First-principles data

HfO2(-111) (monoclinic, fluorinated, 18.3 F/nm²), one impact of a neutral 25 eV Ar atom, incident at 30° from the normal, on a line that passes 1.02 Å from F 1.2 Å above the top and 1.97 Å from F 1.0 Å above the top, slab at 0 K, at the moment of the greatest force on the projectile / r2SCAN+rVV10 on r2SCAN geometries (remark: not checked against measurements; one trajectory, not a mean) / system potential energy measured from that of the unperturbed target and the free projectile 6.65 eV
CH2C(O)CHC(CH)O adsorbed on Rh(100) / rev-vdW-DF2 / shortest C–Rh bond length between adsorbate and surface 2.01 angstrom / shortest O–Rh bond length between adsorbate and surface 2.08 angstrom / longest C–C bond in the adsorbed species 1.49 angstrom / longest carbon-oxygen bond length in the adsorbate 1.34 angstrom